## monoclinic ZrO2, nitrogen-for-oxygen substitution, at the O site with 3 Zr neighbors (average distance 2.09 Å), spin moment 0 μB in the +3 charge state and 1 μB in the +2 charge state, with the +2 charge state in a metastable structure
hybrid DFT (HSE06) results
remark: one charge is never the lowest (negative U); the spin is unsure; a lower electronic state was found; the carrier changes its orbital on the way; one vibration describes it poorly; the host also self-traps holes; such barriers missed their lab check, and real ones can be far lower
ΔE_b for hole capture, q = +2 (classical, from potential energy curves along the configuration coordinate): 0.04 eV

## alpha-quartz SiO2 [P3221], Ge on Si's site next to a vacancy of O, net spin 1 μB at charge -1 and 0 μB at charge -2
DFT (r2SCAN) results
remark: the same atoms are lower as another defect; such barriers missed their lab check, and real ones can be far lower
height of the crossing point above the initial-state minimum in the configuration coordinate diagram, electron capture at q = -1: 0.27 eV
Marcus electron-capture barrier, q = -1: 0.26 eV

## 4H-SiC, silicon vacancy defect complexed with a scandium-for-silicon substitution, both defects at cubic (k) sites of the Si sublattice, net magnetic moment 1 μB when the charge is 0 and 2 μB when it is -1
DD-r2SCAN results
remark: the same atoms are lower as another defect; the spin is unsure; may be a broken-symmetry spin state; from an extrapolated curve; such barriers missed their lab check, and real ones can be far lower
ΔE_b for hole capture, q = -1 (classical, from potential energy curves along the configuration coordinate): 0.40 eV

## orthorhombic HfO2 [Pca21], nitrogen-for-oxygen substitution, at the O site with 4 Hf neighbors (average distance 2.18 Å), spin moment 0 μB in the +5 charge state and 1 μB in the +4 charge state, with the +5 charge state in a metastable structure
DD-r2SCAN results
remark: it has rearranged away from the named sites; a lower electronic state was found; one charge is never the lowest (negative U); an unsure charge correction; a lower structure may be missing; such barriers missed their lab check, and real ones can be far lower
ΔE_b for hole capture, q = +4 (classical, from potential energy curves along the configuration coordinate): 0.16 eV
ΔE_b for h⁺ capture (Marcus), initial charge state +4: 0.16 eV

## c-Si, oxygen interstitial complexed with the fluorine interstitial, N↑ − N↓ equivalent to 1 μB at q = 0 and 0 μB at q = -1, higher-lying local minimum at q = -1
HISS results
remark: one charge is never the lowest (negative U); one charge would lose its carrier to a band; such barriers missed their lab check, and real ones can be far lower
height of the crossing point above the initial-state minimum in the configuration coordinate diagram, electron capture at q = 0: 0.12 eV
Marcus electron-capture barrier, q = 0: 0.11 eV